First-principles data

DFT (PBEsol) run on Al2Ga3N3P2 (11-20) (R3m, rhombohedral), 6.8 Å thick film finished: E_surf = 0.70 J/m2
WC run on MgHgTe2 (Pmn21), (100) surface, 11.5 Å film (remark: doubtful: it includes the strain energy of another functional's geometry) finished: E_surf = 0.33 J/m2
r2SCAN+SOC run on Ni3Sn-type La3Al (P63/mmc), (0001) surface, 13.4 Å film finished: E_surf = 0.85 J/m2
DFT (LDA) run on IrLi2Na2O4 (001) (C2/m, monoclinic), 6.0 Å thick film (remark: doubtful: it includes the strain energy of another functional's geometry) finished: E_surf = 0.58 J/m2
PET-OMAD-S (machine-learned potential) run on PdPtAs4 (P21/c), (001) surface, 6.0 Å film finished: E_surf = 0.95 J/m2
PET-OMAD-S (machine-learned potential) run on Ga2Sr5 (100) (C2/c, monoclinic), 9.0 Å thick film finished: E_surf = 0.33 J/m2
BEEF-vdW run on Zn5S4Te (100) (I-4, tetragonal), 17.4 Å thick film (remark: doubtful: it includes the strain energy of another functional's geometry) finished: E_surf = 0.83 J/m2
hybrid DFT (HSE06) run on CuAg7 (100) (Cmmm, orthorhombic), 7.8 Å thick film (remark: doubtful: it includes the strain energy of another functional's geometry) finished: E_surf = 0.92 J/m2
BEEF-vdW run on Zn2Ni2Ge (10-10) (P-3m1, trigonal), 13.6 Å thick film (remark: doubtful: it includes the strain energy of another functional's geometry) finished: E_surf = 1.41 J/m2
r2SCAN+D3(BJ) run on MgIn2 (C2/c), (001) surface, 20.6 Å film (remark: doubtful: it includes the strain energy of another functional's geometry) finished: E_surf = 0.75 J/m2
WC run on Cs3H2F (110) (I4/mmm, tetragonal), 12.2 Å thick film (remark: doubtful: it includes the strain energy of another functional's geometry) finished: E_surf = 0.10 J/m2
HSEsol run on Sn2InAg3 (010) (Cmcm, orthorhombic), 4.3 Å thick film (remark: doubtful: it includes the strain energy of another functional's geometry) finished: E_surf = 0.75 J/m2
LDA+SOC run on Y2TeSe (110) (P4mm, tetragonal), 11.6 Å thick film finished: E_surf = 0.54 J/m2
DFT (r2SCAN) run on Ni2PdPtFe2 (101) (P4/mmm, tetragonal), 5.1 Å thick film finished: E_surf = 2.02 J/m2
DFT (r2SCAN) run on SnZr2Mg (100) (I4/mmm, tetragonal), 6.5 Å thick film finished: E_surf = 1.39 J/m2
DFT (PBEsol) run on YCuS2 (P3m1), (11-20) surface, 5.8 Å film finished: E_surf = 0.80 J/m2
DFT (r2SCAN) run on Nb2MnSi2 (P4/mbm), (100) surface, 9.5 Å film (remark: not the ground state) finished: E_surf = 2.68 J/m2
DFT (LDA) run on BiAgBa (100) (P4/nmm, tetragonal), 10.0 Å thick film (remark: doubtful: it includes the strain energy of another functional's geometry) finished: E_surf = 0.72 J/m2
rigid-ion Morse (force field) run on rutile GeO2 (100), 11.1 Å thick film finished: E_surf = 2.10 J/m2
BLYP run on Nb5Se4 (110) (I4/m, tetragonal), 7.0 Å thick film (remark: doubtful: it includes the strain energy of another functional's geometry) finished: E_surf = 0.36 J/m2
DFT (PBEsol) run on low-cristobalite BeF2 (001), 9.9 Å thick film finished: E_surf = 0.75 J/m2
DFT (PBEsol) run on CoAu2Zn5 (I4/mmm), (100) surface, 7.9 Å film finished: E_surf = 1.28 J/m2
r2SCAN+rVV10 run on RhCr (110) (P4/mmm, tetragonal), 5.5 Å thick film (remark: doubtful: it includes the strain energy of another functional's geometry) finished: E_surf = 2.15 J/m2
AM05 run on VTi2C (11-20) (P63/mmc, hexagonal), 7.3 Å thick film (remark: doubtful: it includes the strain energy of another functional's geometry) finished: E_surf = 2.38 J/m2
hybrid DFT (HSE06) run on GaCuPdIr (110) (F-43m, cubic), 10.6 Å thick film (remark: doubtful: it includes the strain energy of another functional's geometry) finished: E_surf = 1.75 J/m2
PET-OMat-S (machine-learned potential) run on CrP2 (100) (C2/m, monoclinic), 17.6 Å thick film finished: E_surf = 1.27 J/m2
vdW-DF-cx run on Zr4C3P (11-20) (R-3m, rhombohedral), 6.7 Å thick film (remark: doubtful: it includes the strain energy of another functional's geometry) finished: E_surf = 3.02 J/m2
HSE12s run on Cu2SrAs2 (100) (P4/nmm, tetragonal), 8.5 Å thick film (remark: doubtful: it includes the strain energy of another functional's geometry) finished: E_surf = 0.82 J/m2
PET-OMat-S (machine-learned potential) run on PdNi4S8 (F-43m), (001) surface, 4.7 Å film finished: E_surf = 0.25 J/m2
hybrid DFT (HSE06) run on NiTeO4 (110) (Imma, orthorhombic), 8.5 Å thick film (remark: not the ground state) finished: E_surf = 1.19 J/m2
PET-OMat-S (machine-learned potential) run on Zr3FeCu (C2/m), (100) surface, 15.7 Å film (remark: doubtful) finished: E_surf = 1.44 J/m2
DFT (PBEsol) run on CaLiAs (001) (Pnma, orthorhombic), 15.7 Å thick film finished: E_surf = 0.89 J/m2